Computed values

scandium oxybromide, point defect Lu<sub>Sc</sub> in a sheet, 1 in 8
functional: HSE
calculated max. energy gap near E<sub>F</sub>: 4.860 eV
calculated E<sub>LUMO</sub> − E<sub>HOMO</sub>: 4.860 eV

monoclinic MgCd<sub>5</sub>Te<sub>6</sub> (No. 3), neutral point defect Cd<sub>Te</sub> (next to 4 Cd), 24-atom cell
functional: DSH
remark: doubtful
calculated max. energy gap near E<sub>F</sub>: 0.696 eV
calculated E<sub>LUMO</sub> − E<sub>HOMO</sub>: 0.696 eV